| Crystal | Space group | Method | Remark | Formation energy [eV/atom] | experiment |
|---|---|---|---|---|---|
| trigonal CaTiMoO6 (calcium titanium molybdenum oxide) | #149 | AM05 | doubtful: it includes the strain energy of another functional's geometry | -2.6 | - |
| rock-salt ZnS | #225 | DFT (PBE) | - | -0.5 | ZnS (phase not stated): formation enthalpy -206 kJ/mol (298 K) |
| monoclinic Rb4NCl | #12 | PET-OMat-S (machine-learned potential) | doubtful: it relaxed to a cell whose proportions differ from the given one's by over 8% | -0.4 | - |
| hexagonal WRuN2 (tungsten ruthenium nitride) | #194 | PET-OMat-S (machine-learned potential) | - | 0.0 | - |
| orthorhombic Li3BiO4 (lithium bismuth oxide) | #31 | TPSS | doubtful: it includes the strain energy of another functional's geometry | -1.5 | - |
| tetragonal PbCuH4 (lead copper hydride) | #123 | DFT (PBE) | - | 0.5 | - |
| rhombohedral BeGeBi2 | #160 | MACE-MPA-0 (machine-learned potential) | - | 0.3 | - |
| luzonite-type InGa3N4 | - | PET-OMAD-S (machine-learned potential) | - | -0.4 | - |